With one-shot HSE06 on r2SCAN+rVV10 orbitals and geometries, we obtain for a free-standing (011) slab of polar orthorhombic (Pca21) HfO2 with 4 cation layers (polar axis c, with 1 × (F⁻ added on the positive face and O replaced by F on the negative face) per 37 Å² cell) (remark: not checked against measurements) a surface energy γ (mean of both faces, relative to the crystal and free HF and H2O at 0 K) of 0.82 J m-2, an E_form referenced to monoclinic P21/c bulk and free molecular HF and H2O at 0 K of 544.5 meV per cation, an E(parent bulk) − E(monoclinic P21/c bulk) of 71.9 meV per cation, a surface charge-pair formation energy E_f with respect to the clean film (per pair, HF in, H2O out, favorable if negative) of -4.186 eV and a Δ(E_vac − E_VBM) relative to the bare film (bulk VBM, mean of the two faces) of 1.06 eV.
Calculations on a free-standing (100) slab of polar orthorhombic (Pca21) ZrO2 with 2 cation layers (polar axis c, with 2 H2O taken up on each face per 26 Å² cell) with r2SCAN+rVV10 (remark: this method missed its lab check) yield a surface energy γ (mean of both faces, relative to the crystal and free H2O at 0 K) of -0.10 J m-2.